Ga2AsSb in P-4m2, +1.5% biaxial strain in the (001) plane by PET-OMAD-S+D3(BJ) (machine-learned potential) -> Tr(κL)/3 at 300 K 16.05 W/m-K, κL (⊥ c, 300 K) 17.06 W/m-K, lattice thermal conductivity in the c direction at 300 K 14.03 W/m-K, mean phonon thermal conductivity κph at 300 K, excluding phonon-isotope scattering 16.30 W/m-K
magnesium metavanadate in #12 by GGA-PBEsol (remark: doubtful: the cells may differ in a second way, such as a distortion that only some of them made, so their differences needn't come from the stated change) -> Tr(κL)/3 at 300 K 3.010 W/m-K, mean phonon thermal conductivity κph at 300 K, excluding phonon-isotope scattering 3.016 W/m-K
moissanite-6H (carborundum), biaxial ε∥ = +0.8%, (0001) plane by PET-OMat-S (machine-learned potential) -> Tr(κL)/3 at 300 K 278.0 W/m-K, κL (⊥ c, 300 K) 308.0 W/m-K, lattice thermal conductivity in the c direction at 300 K 218.2 W/m-K, mean phonon thermal conductivity κph at 300 K, excluding phonon-isotope scattering 309.5 W/m-K [measured: SiC (6H, P63mc): thermal conductivity 4.9 W/(cm K) (single crystal, in the basal plane, 300 K, n-type, N impurity 1e17 per cm3, longitudinal heat flow); unstrained SiC (6H, P63mc): thermal conductivity 4.9 W/(cm K), or 490 W/(m K) (300 K), thermal conductivity 273 W/(m K) (single crystal, along c, 300 K, semi-insulating)]
ordered Mg0.5Zn0.5O in #164, at 20 gigapascals by PET-OMat-S+D3(BJ) (machine-learned potential) -> Tr(κL)/3 at 300 K 13.94 W/m-K, κL (⊥ c, 300 K) 15.33 W/m-K, lattice thermal conductivity in the c direction at 300 K 11.15 W/m-K, mean phonon thermal conductivity κph at 300 K, excluding phonon-isotope scattering 14.47 W/m-K